With PBEsol, we obtain for Cd3ZnS2Te2 [R3m] a formation energy of -0.49 eV/atom.
With PBEsol, we obtain for Nb1 Ni3 [Fmmm, #69] a density of states within about 0.4 eV of the Fermi level of 0.522 states/eV per atom and a highest zone-centre vibration of the computed cell of 265.7 cm⁻¹.
Calculations on CdIn2SiO6 [R-3] with PBEsol yield a volume of 11.4 Å³/atom.
With PBEsol, we obtain for Ag4 S2 Se1 Sn2 Te3 [P1, #1] a formation energy of -0.13 eV/atom.
With PBEsol, we obtain for Al2 Cu1 Rh1 [P6₃mc, #186] a bulk modulus of 149 GPa.
With HSE06, we obtain for CaZn2Ga3 [P6/mmm] a computed band gap of 0.00 eV.
With PBEsol, we obtain for Cd1 Ga1 [P6̄m2, #187] (in the MgGa lattice) (remark: doubtful) a mean Fermi velocity of 13.00 10⁵ m/s.
Calculations on As3 S1 Sc4 [Cmmm, #65] ((001) in-plane biaxial strain of -2%) with r2SCAN (remark: without LO-TO splitting) yield a highest zone-center phonon frequency of 301 cm-1.